Ca$_4$Pt in Pm$\bar{3}$m by PBEsol -> formation energy -0.40 eV per atom
CdSnO$_3$ in R3c by MACE-MPA-0 (machine-learned potential) -> volume 12.8 Å³ per atom
Cs$_2$NaAsBr$_6$ in Fm$\bar{3}$m, in the Cs$_2$NaInBr$_6$ lattice by HSE06 -> computed band gap 3.22 eV
Cd2AgInS4 in Cm by LDA (remark: doubtful: it includes the strain energy of another functional's geometry) -> formation energy -0.55 eV per atom
LiFeBr$_4$ in Cmmm by rSCAN -> largest spin moment on one atom 3.855 μB
Sr$_3$ZnAl$_3$Si$_2$ in P$\bar{6}$2m by MACE-MPA-0 (machine-learned potential) -> shear modulus (Hill average) 27.69 GPa, Young's modulus (Hill average) 69.97 GPa, elastic constant C11 76.11 GPa, elastic constant C12 36.08 GPa, elastic constant C13 30.42 GPa, elastic constant C33 99.53 GPa
Sr$_2$AgAl in C2 by optB88-vdW -> density of states within about 0.4 eV of the Fermi level 0.805 states/eV per atom
AlTi$_5$ in P$\bar{6}$m2, pressurized to 10 GPa by HSE06 -> density of states within about 0.2 eV of the Fermi level 0.507 states/eV per atom